First-principles data

When Ga2Ag2TeSe3 (C2, no. 5) is calculated with r2SCAN and r2SCAN+rVV10, the ε_inf is 8.30, the ε0 − ε∞ is 2.64, the optical index n is 2.88, the birefringence is 0.042, the below-gap reflectance is 0.235 and the electronic polarisability is 34.9 Å³ per formula unit.

We ran r2SCAN+rVV10 on MgGeO3 (P2_1/m, no. 11) (T = 600 K) and found that its median vg (heat carriers, lowest-κ direction) is 1.7 km/s and its median τ of heat-carrying phonons along the direction of lowest κ is 4.1 ps.